a-In-Zn-O (cation ratio In:Zn = 1:1), In atom (bonded to 5 O; 2.60 Å from the defect) at interstitial H (charge +1; as a hydroxyl; nearest metals Zn at 2.3 Å, Zn at 2.5 Å, In at 2.6 Å, Zn at 2.9 Å and In at 2.9 Å) / LAK on r2SCAN geometries (remark: such values missed their lab check, which had only other elements; a learned potential made the glass) / ¹¹⁵In C_Q -263 MHz
a-InGaZnO (In:Ga:Zn = 1:2:1), In atom (bonded to 6 O at 2.06 to 2.61 Å), quenched structure 4, no defects / LAK on r2SCAN geometries (remark: such values missed their lab check, which had only other elements; a learned potential made the glass) / ¹¹⁵In C_Q -205 MHz
a-InGaZnO (In:Ga:Zn = 1:3:6), In atom (bonded to 6 O; to 5 O without the defect; 3.95 Å from the defect) at an O vacancy holding one H (charge -1; as H on metal; the missing O was bonded to 1 In and 2 Zn; nearest metals Zn at 1.8 Å, In at 2.1 Å, Zn at 2.8 Å, Zn at 2.8 Å and Zn at 3.0 Å) / HSE06 on r2SCAN geometries (remark: such values missed their lab check, which had only other elements; a learned potential made the glass; it may ionize in a larger cell; metals trap two of the electrons, and in HSE06 such forms are almost never as stable as charge +1) / ¹¹⁵In C_Q 274 MHz
a-InGaZnO₄ cooled at a rate of 3 × 10¹² K/s, In atom (bonded to 6 O at 2.06 to 2.30 Å), quenched structure 5, no defects / DFT-r2SCAN (remark: such values missed their lab check, which had only other elements; a learned potential made the glass) / ¹¹⁵In C_Q -169 MHz / η (EFG) 0.77
a-InGaZnO (In:Ga:Zn = 2:1:1), In atom (bonded to 6 O at 2.10 to 2.32 Å), quenched structure 6, no defects / HSE06 on r2SCAN geometries (remark: such values missed their lab check, which had only other elements; a learned potential made the glass) / ¹¹⁵In C_Q 171 MHz
a-InGaZnO (In:Ga:Zn = 3:1:1), In atom (bonded to 6 O; to 5 O without the defect; 1.95 Å from the defect) at an O vacancy (charge +2; the missing O was bonded to 2 In and 2 Zn; nearest metals In at 2.0 Å, Zn at 2.3 Å, Zn at 2.3 Å, In at 3.0 Å and Zn at 3.4 Å) / DFT-r2SCAN (remark: such values missed their lab check, which had only other elements; a learned potential made the glass; includes a lasting rearrangement of the glass) / ¹¹⁵In C_Q -287 MHz / η (EFG) 0.69
amorphous In-Ga-Zn oxide (In:Ga:Zn = 2:3:1), In atom (bonded to 5 O; 3.52 Å from the defect) at an O vacancy holding one H (charge +1; as H on metal; the missing O was bonded to 2 In and 1 Ga; nearest metals Ga at 1.7 Å, In at 2.1 Å, In at 3.3 Å, In at 3.5 Å and Ga at 3.6 Å) / DFT-r2SCAN (remark: such values missed their lab check, which had only other elements; a learned potential made the glass) / ¹¹⁵In C_Q -238 MHz / η (EFG) 0.42
a-InGaZnO (In:Ga:Zn = 4:2:3), In atom (bonded to 5 O; to 6 O without the defect; 2.48 Å from the defect) at an O vacancy holding one H (charge +1; as H on metal; the missing O was bonded to 3 In and 1 Zn; nearest metals In at 1.9 Å, Zn at 2.0 Å, In at 2.5 Å, In at 3.1 Å and Zn at 3.5 Å) / HSE06 on r2SCAN geometries (remark: such values missed their lab check, which had only other elements; a learned potential made the glass) / ¹¹⁵In C_Q 247 MHz
amorphous In-Ga oxide (In:Ga = 2:1), In atom (bonded to 5 O; to 6 O without the defect; 2.71 Å from the defect) at an O vacancy (charge +2; the missing O was bonded to 3 In and 1 Ga; nearest metals In at 2.1 Å, Ga at 2.1 Å, In at 2.4 Å, In at 2.7 Å and Ga at 3.1 Å) / HSE06 on r2SCAN geometries (remark: such values missed their lab check, which had only other elements; a learned potential made the glass) / ¹¹⁵In C_Q 263 MHz
amorphous In-Ga-Zn oxide (In:Ga:Zn = 4:1:1), In atom (bonded to 5 O; 3.70 Å from the defect) at an O vacancy holding one H (charge +1; as H on metal; the missing O was bonded to 3 In and 1 Zn; nearest metals Zn at 1.9 Å, In at 2.1 Å, In at 2.2 Å, In at 2.4 Å and In at 3.6 Å) / HSE06 on r2SCAN geometries (remark: such values missed their lab check, which had only other elements; a learned potential made the glass) / ¹¹⁵In C_Q -229 MHz
am-In₂O₃, In atom (bonded to 5 O and 1 H; to 6 O without the defect; 2.07 Å from the defect) at an O vacancy holding two H (charge 0; as two H on metals; the missing O was bonded to 4 In; nearest metals In at 2.0 Å, In at 2.2 Å, In at 2.3 Å, In at 2.6 Å and In at 3.7 Å) / LAK on r2SCAN geometries (remark: such values missed their lab check, which had only other elements; a learned potential made the glass) / ¹¹⁵In C_Q 348 MHz
a-InGaZnO (In:Ga:Zn = 2:1:3), In atom (bonded to 6 O; 2.82 Å from the defect) at interstitial H (charge +1; as a hydroxyl; nearest metals Ga at 2.4 Å, In at 2.6 Å, In at 2.7 Å, In at 2.8 Å and In at 3.1 Å) / LAK on r2SCAN geometries (remark: such values missed their lab check, which had only other elements; a learned potential made the glass) / ¹¹⁵In C_Q 173 MHz
a-In-Zn-O (cation ratio In:Zn = 5:1), In atom (bonded to 6 O at 2.12 to 2.41 Å), quenched structure 1, no defects / r2SCAN with semicore states (remark: such values missed their lab check, which had only other elements; a learned potential made the glass) / ¹¹⁵In C_Q -232 MHz
a-InGaZnO (In:Ga:Zn = 2:2:1), In atom (bonded to 5 O; 3.54 Å from the defect) at interstitial H (charge +1; as a hydroxyl; nearest metals Ga at 2.4 Å, Zn at 2.6 Å, In at 2.7 Å, Ga at 2.8 Å and In at 2.9 Å) / LAK on r2SCAN geometries (remark: such values missed their lab check, which had only other elements; a learned potential made the glass) / ¹¹⁵In C_Q 321 MHz
a-In-Zn-O (cation ratio In:Zn = 1:2), In atom (bonded to 6 O at 2.12 to 2.33 Å), quenched structure 2, no defects / DFT-r2SCAN (remark: such values missed their lab check, which had only other elements; a learned potential made the glass) / ¹¹⁵In C_Q -158 MHz / η (EFG) 0.57
a-InGaZnO (In:Ga:Zn = 3:1:2), In atom (bonded to 5 O at 2.04 to 2.33 Å), quenched structure 3, no defects / r2SCAN with semicore states (remark: such values missed their lab check, which had only other elements; a learned potential made the glass) / ¹¹⁵In C_Q -310 MHz